Formula  Symmetry  System  Method  Result  experiment
B4As3Sb  Cm, #8  -1% (001) biaxial strain  LDA  volume 14.2 Å³/atom  -
Ga2Te3  R-3m, #166  -  rSCAN  density of states within about 0.2 eV of the Fermi level 0.278 states/eV per atom  -
TaSiCSn  P3m1  on the lattice of GeSiCSn  PBE  theoretical band gap 0.00 eV  -
ZrCl  F-43m, #216  -  LDA  formation energy -0.49 eV/atom  ZrCl (R-3m): formation enthalpy = -63 kcal/mol (single crystal, 298.15 K)